Calculated properties

| crystal | space group | functional | remark | result |
|---|---|---|---|---|
| MnRh<sub>2</sub> | Pnma | DFT-r2SCAN | - | N(E<sub>F</sub>) 0.98 per eV per atom |
| NiNb<sub>4</sub>S<sub>8</sub> | P6<sub>3</sub>/mmc | DFT-r2SCAN | - | N_3d(E<sub>F</sub>) of Ni in states/(eV·Ni atom) 0.27; N_4d(E<sub>F</sub>) of Nb in states/(eV·Nb atom) 0.68; N_3p(E<sub>F</sub>) of S in states/(eV·S atom) 0.11 |
| Rh<sub>2</sub>Pd<sub>3</sub>Pt<sub>2</sub> | P-1 | DFT-r2SCAN | - | N_4d(E<sub>F</sub>) of Rh in states/(eV·Rh atom) 1.44; N_4d(E<sub>F</sub>) of Pd in states/(eV·Pd atom) 0.84; N_5d(E<sub>F</sub>) of Pt in states/(eV·Pt atom) 1.04 |
| Rb<sub>2</sub>CaSi<sub>4</sub>O<sub>10</sub> | P-1 | DFT-r2SCAN | - | average volume per atom 16 Å^3/atom |
| AlSiP | R3m | DFT-r2SCAN | - | ⟨V<sub>Bader</sub>⟩(Al) 6.6 Å^3; ⟨V<sub>Bader</sub>⟩(Si) 21.4 Å^3; ⟨V<sub>Bader</sub>⟩(P) 33.5 Å^3 |
| SrMoF<sub>6</sub> | P-1 | r2SCAN+U shifted to the HSE06 gap | - | refractive index (589 nm, 44° from c) 1.61; refractive index at 589 nm in a direction 39° from the b axis 1.66; real part of the refractive index at 589 nm with the electric field 47° off the a axis 1.70 |
| ZrRh5Si | P4/mmm | DFT-r2SCAN | - | small-sphere absorption in water over the 400–700 nm range 12 μm²/μm³; small-sphere absorption in water over the 700–1350 nm range 4.8 μm²/μm³ |
| Mg<sub>3</sub>Ir<sub>4</sub>Ga<sub>4</sub> | Immm | DFT-r2SCAN | - | 5d orbital population per Ir atom (occupied states) 8.4; centroid of the occupied Ir 5d PDOS (E<sub>F</sub> = 0) -2.52 eV; 4s orbital population per Ga atom (occupied states) 1.2; centroid of the occupied Ga 4s PDOS (E<sub>F</sub> = 0) -6.56 eV; 4p orbital population per Ga atom (occupied states) 2.2; centroid of the occupied Ga 4p PDOS (E<sub>F</sub> = 0) -3.93 eV |
| BaSnVF<sub>6</sub> | P1 | r2SCAN+U | - | elastic tensor component C<sub>11</sub> 71.5 GPa; elastic tensor component C<sub>12</sub> 42.3 GPa; elastic tensor component C<sub>13</sub> 33.5 GPa; elastic tensor component C<sub>22</sub> 84.6 GPa; elastic tensor component C<sub>23</sub> 31.5 GPa; elastic tensor component C<sub>33</sub> 55.4 GPa |
| Pd5Cu5Au2 | C2/m | DFT-r2SCAN | - | real permittivity ε′ at 633 nm -8.8; imaginary dielectric function ε<sub>2</sub>(633 nm) 17 |
| FeCoRuGe | F-43m | DFT-r2SCAN | - | average volume per atom 13 Å^3/atom |
| Pt6In2H | Fm-3m | DFT-r2SCAN | - | minimum Pt–H interatomic distance 2.04 Å; minimum Pt–In interatomic distance 2.86 Å |
| La<sub>2</sub>NiScSe<sub>5</sub> | Cmc2<sub>1</sub> | DFT-r2SCAN | - | 4p orbital population per Se atom (occupied states) 4.6; centroid of the occupied Se 4p PDOS (E<sub>F</sub> = 0) -3.40 eV |
| ZrCuZn3 | P21/m | DFT-r2SCAN | - | ε<sub>2</sub>^inter(3 eV) 15; ε<sub>2</sub>^inter(5 eV) 10 |
| Sc3Co2Pd | P4/mmm | DFT-r2SCAN | - | formation energy per atom -0.5 eV atom⁻¹ |
| Li<sub>3</sub>AuO<sub>3</sub> | P4<sub>2</sub>/mnm | DFT-r2SCAN | - | basal-plane hole effective mass 1.4 m₀; m<sub>h</sub>* (∥ c) 14 m₀ |
| Bi2CoPdO6 | P21/c | r2SCAN+U | - | electron effective mass along the c axis 1.1 m₀; m<sub>e</sub>*[010] 1.3 m₀; effective electron mass along a* 1.4 m₀ |
| Mn<sub>5</sub>AuS<sub>8</sub> | F-43m | r2SCAN with spin–orbit coupling | - | Au orbital moment for magnetization along the a axis 0.070 μB |
| HfRhPdGa | F-43m | DFT-r2SCAN | - | minimum Hf–Pd interatomic distance 2.74 Å; minimum Hf–Rh interatomic distance 2.74 Å; minimum Rh–Ga interatomic distance 2.74 Å |
| ZrTi<sub>6</sub>Sn<sub>6</sub> | P6/mmm | DFT-r2SCAN | - | ⟨V<sub>Bader</sub>⟩(Zr) 17.8 Å^3; ⟨V<sub>Bader</sub>⟩(Ti) 12.7 Å^3; ⟨V<sub>Bader</sub>⟩(Sn) 28.6 Å^3 |
| C<sub>24</sub>H<sub>24</sub>I<sub>2</sub>S<sub>2</sub>Si<sub>2</sub> | P-1 | r2SCAN+rVV10 | - | Pugh's ductility index (B/G) 2.98; longitudinal elastic wave velocity (v<sub>l</sub>) 2.91 km s⁻¹; v<sub>t</sub> 1.40 km s⁻¹; average sound speed v<sub>avg</sub> 1.57 km s⁻¹; characteristic Debye temperature Θ 208 K; κ<sub>L</sub>,min 0.62 W/m-K |
| Rh<sub>2</sub>AuSn | Fm-3m | DFT-r2SCAN | - | elastic tensor component C<sub>11</sub> 232 GPa; elastic tensor component C<sub>12</sub> 175 GPa; elastic tensor component C<sub>44</sub> 76.7 GPa |
| A15 Nb<sub>3</sub>Si | Pm-3n | DFT-r2SCAN | - | elastic tensor component C<sub>11</sub> 302 GPa; elastic tensor component C<sub>12</sub> 127 GPa; elastic tensor component C<sub>44</sub> 71.1 GPa |
| Sr<sub>3</sub>PtIn<sub>3</sub> | C2/m | DFT-r2SCAN | - | formation energy per atom -0.7 eV atom⁻¹ |
| TaV<sub>2</sub>Ru<sub>3</sub> | P4/mmm | DFT-r2SCAN | - | ω<sub>p</sub> 4.33 eV; rms band velocity at the Fermi level 3.71 ×10⁵ m/s; resistivity–mean free path product (ρλ) 11.6 ×10⁻¹⁶ Ω m²; ω<sub>p</sub>,min 2.40 eV; ħω_p (max) 5.03 eV; product of bulk resistivity and mean free path (ρ<sub>0λ</sub>) along the optimal axis 8.94 ×10⁻¹⁶ Ω m² |
| Sb<sub>5</sub>Se<sub>5</sub>S<sub>2</sub> | C2/m | r2SCAN+rVV10 | elastically unstable | elastic tensor component C<sub>11</sub> 53.7 GPa; elastic tensor component C<sub>12</sub> 32.5 GPa; elastic tensor component C<sub>13</sub> 12.1 GPa; elastic tensor component C<sub>22</sub> 79.6 GPa; elastic tensor component C<sub>23</sub> 11.9 GPa; elastic tensor component C<sub>33</sub> 41.3 GPa |
| KPtUS<sub>3</sub> | Cmcm | DFT-HSE06 | - | calculated minimum direct energy gap 0.66 eV |
| BaZn2Ge2 | P4/nmm | DFT-r2SCAN | - | minimum Zn–Ge interatomic distance 2.58 Å; minimum Ba–Ge interatomic distance 3.42 Å |
| C<sub>26</sub>H<sub>12</sub>N<sub>4</sub>S<sub>2</sub> | P-1 | r2SCAN+rVV10 | - | Bader partial charge averaged over C sites 0.13 e; Bader partial charge averaged over H sites 0.09 e; Bader partial charge averaged over N sites -1.24 e; Bader partial charge averaged over S sites 0.29 e |
| LaMgCu4Al2 | R-3m | DFT-r2SCAN | - | 5d orbital population per La atom (occupied states) 2.3; centroid of the occupied La 5d PDOS (E<sub>F</sub> = 0) -1.79 eV; 4f orbital population per La atom (occupied states) 0.1; centroid of the occupied La 4f PDOS (E<sub>F</sub> = 0) -1.63 eV; 3d orbital population per Cu atom (occupied states) 9.7; centroid of the occupied Cu 3d PDOS (E<sub>F</sub> = 0) -3.39 eV |
| CaRhIrAl<sub>2</sub> | P4/nmm | DFT-r2SCAN | - | elastic tensor component C<sub>11</sub> 174 GPa; elastic tensor component C<sub>12</sub> 80.2 GPa; elastic tensor component C<sub>13</sub> 102 GPa; elastic tensor component C<sub>33</sub> 170 GPa; elastic tensor component C<sub>44</sub> 33.8 GPa; elastic tensor component C<sub>66</sub> 47.4 GPa |
| NiSnOS | P-1 | DFT-r2SCAN | - | Pugh's ductility index (B/G) 1.47; longitudinal elastic wave velocity (v<sub>l</sub>) 3.56 km s⁻¹; v<sub>t</sub> 2.13 km s⁻¹; average sound speed v<sub>avg</sub> 2.35 km s⁻¹; characteristic Debye temperature Θ 274 K; κ<sub>L</sub>,min 0.66 W/m-K |